r2SCAN+rVV10 run on orthorhombic calcium hafnium oxide (CaHfO3) (space group No. 63), Na_Ca (4-fold site), 1 in 8 finished: substitution energy = 5.14 eV
r2SCAN+D3(BJ)-ATM run on orthorhombic tungsten titanium molybdenum sulfide (WTiMo2S8) (space group No. 25), Re_Mo (site 2 of 2), 1 in 4 finished: density of states within about 0.4 eV of the Fermi level = 0.213 states/eV per atom
MACE-MPA-0 (machine-learned potential) run on W4Ir3RhNi16 (space group P-43m) finished: shear modulus (Hill average) = 140.2 GPa, Young's modulus (Hill average) = 366.1 GPa, highest zone-centre vibration of the computed cell = 401.6 cm⁻¹, energy of mixing from WRhNi4 and WIrNi4 in the F-43m structure = 0.065 meV/atom, Poisson's ratio (Hill average) = 0.305, longitudinal speed of sound in a polycrystal = 6.078 km/s
SCAN+rVV10 run on hexagonal AuZr4C2As (space group No. 187), Ta_Zr (site 2 of 2), 1 in 16 (remark: doubtful: it includes the strain energy of another functional's geometry) finished: substitution energy = 0.92 eV
DFT (PBEsol) run on hexagonal titanium tantalum germanide (Ti3Ta2Ge3) (space group No. 193), V_Ge^{0}, 32-atom cell finished: density of states within about 0.4 eV of the Fermi level = 0.747 states/eV per atom
DFT (r2SCAN) run on hexagonal CrRh5 intermetallic (space group No. 189), (10-10)-oriented surface, 8.0 Å film finished: computed band gap = 0.00 eV
OFR2 run on monoclinic lutetium scandium hafnium nitride (Lu2Sc2HfN4) (space group No. 8) (remark: doubtful: it includes the strain energy of another functional's geometry) finished: formation energy = -1.84 eV per atom
TASK run on W2SeTe3 (space group P21/m), sheet, 1 layer (remark: doubtful) finished: ionization energy = 4.84 eV
hybrid DFT (HSE06) run on rhombohedral Ti3Nb2Al2 intermetallic (space group No. 166), V_Nb^{0}, 28-atom cell finished: density of states within about 0.4 eV of the Fermi level = 0.669 states/eV per atom
r2SCAN+rVV10 run on ε-InSe, Sn_Se (site 1 of 2), 1 in 16 (remark: doubtful: the moment doesn't fit the electron count, so bands are partly filled on this k-mesh) finished: net spin moment of the cell = 1.778 μB, largest spin moment on one atom = 0.435 μB
hybrid DFT (HSE06) run on cubic scandium carbide (Sc4C3) (space group No. 220), Te_Sc, 1 in 16 finished: computed widest gap near the Fermi level = 1.143 eV, computed gap between filled and empty levels = 0.000 eV
hybrid DFT (HSE06) run on trigonal gold silver indium antimonide (Au2AgInSb) (space group No. 156), (11-20)-oriented surface, 4.3 Å film (remark: doubtful) finished: work function = 4.41 eV
PBEsol+DMFT run on L12 Co3Ti, Pb_Ti, 1 in 8 finished: largest lasting moment of a d shell in the paramagnet = 0.414 μB, largest instantaneous moment of a d shell = 1.617 μB
DFT (PBEsol) run on trigonal scandium titanium boride (Sc2TiB6) (space group No. 162) finished: density of states within about 0.4 eV of the Fermi level = 0.263 states/eV per atom
r2SCAN+SOC run on VZn2Ga (space group P4/mmm), neutral Ga vacancy, 32-atom cell, from the pure elements finished: formation energy = 2.00 eV
DFT (r2SCAN) run on SnSi8C (space group P1) finished: lattice constant a = 3.744 Å, lattice constant b = 5.349 Å, lattice constant c = 10.06 Å
DFT (r2SCAN) run on A15 SnNb3, Zr_Nb, 1 in 24 (remark: doubtful: the cells may differ in a second way, such as a distortion that only some of them made, so their differences needn't come from the stated change) finished: substitution energy = -0.01 eV
DFT (PBEsol) run on tetragonal zirconium vanadium antimonide (ZrVSb) (space group No. 139), (100)-oriented surface, 8.0 Å film finished: work function = 4.22 eV
PET-MAD-S 1.6 (machine-learned potential) run on SrZn2AlSi (space group I4mm) finished: volume = 19.6 Å³ per atom
hybrid DFT (HSE06) run on ZnSi2O5 (space group Cmcm), (001) surface, 14.6 Å film finished: ionization energy = 8.55 eV
DFT (PBEsol) run on SrAg2Si2 (space group I4/mmm), La substituting for Sr, 1 in 5 finished: substitution energy = -0.87 eV
DFT (PBEsol) run on tetragonal Al2AsP (space group No. 123) (remark: doubtful: the cell and its end members may not have kept one structure) finished: energy of mixing from AlAs and AlP in the Fm-3m structure = 19.22 meV/atom
DFT (r2SCAN) run on monoclinic Co2P2O7 (space group No. 12), Bi_Co, 1 in 6 finished: lattice constant a = 6.558 Å, lattice constant b = 8.455 Å, lattice constant c = 4.511 Å, mean distance from the doped site to its 6 nearest neighbours = 2.386 Å, change in volume per atom = 3.455 %
DFT (PBEsol) run on orthorhombic strontium palladium antimonide (Sr3Pd4Sb4) (space group No. 47), Sr_i^{0}, 33-atom cell, from the pure elements finished: formation energy = 0.90 eV